Simulation summary

r²SCAN+D3(BJ)-ATM predicts that Y₁₀CP (space group R-3m, no. 166) (1 + 1 superlattice) has a density of states within about 0.4 eV of the Fermi level of 1.205 states/eV per atom.
HISS predicts that CaLiGa₃ (space group I-4m2, no. 119) has a density of states within about 0.4 eV of the Fermi level of 0.283 states/eV per atom.
r²SCAN+rVV10 gives TiMoSe₂Te₂ (space group P3m1, no. 156) a density of states within about 0.4 eV of the Fermi level of 0.403 states/eV per atom.
DFT (LDA) predicts that NbMo₂Ru₃ (space group P-6m2, no. 187) has a density of states within about 0.4 eV of the Fermi level of 1.006 states/eV per atom.
r²SCAN+D3(BJ)-ATM+SOC predicts that Mo₃Mg (space group Pm-3n, no. 223) has a density of states within about 0.4 eV of the Fermi level of 0.770 states/eV per atom.
DFT-PBEsol gives NbVC₂ (space group Pmmm, no. 47) (3 + 3 superlattice) a density of states within about 0.4 eV of the Fermi level of 0.488 states/eV per atom, a shear modulus (Hill average) of 203.7 GPa, a Young's modulus (Hill average) of 503.7 GPa, a Poisson's ratio (Hill average) of 0.236, a longitudinal speed of sound in a polycrystal of 9.174 km/s and a transverse speed of sound in a polycrystal of 5.391 km/s.
DFT-PBEsol gives Hf₂TaNbMn₄ (space group P4/mmm, no. 123) (1 + 1 superlattice) a density of states within about 0.4 eV of the Fermi level of 0.840 states/eV per atom, a spin polarisation near the Fermi level of -17.96 % and a largest spin moment on one atom of 0.300 μB.
hybrid DFT (HSE06) gives Mg₄CoCu₃ (space group P4/mmm, no. 123) a density of states within about 0.4 eV of the Fermi level of 0.285 states/eV per atom, a spin polarisation near the Fermi level of -7.91 % and a largest spin moment on one atom of 1.843 μB.